DFT results

crystal  symmetry  system  functional  remark  result  experiment
A15 V3Pd  Pm-3n  +1.5% uniaxial strain along [111], other dimensions held  r²SCAN  -  computed band gap 0.00 eV  unstrained V3Pd (A15, Pm-3n): band gap = 0 eV (a metal, no gap)
intermetallic Nb₃V  Cmcm  -  r²SCAN  -  a-axis length 8.834 Å; unit-cell parameter b 9.398 Å; lattice parameter c 3.249 Å; crystal density 8.117 g cm⁻³; avg. NN distance rNN 2.716 Å; shortest bond length from V to its first coordination sphere 2.690 Å  -
Hf2AuAs4  P-4m2  -  WC  doubtful: it includes the strain energy of another functional's geometry  ΔEf -0.61 eV/atom  -
CCr₂GeLaSi  P4mm  -  r²SCAN  -  net spin moment 0.59 Bohr magnetons per atom  -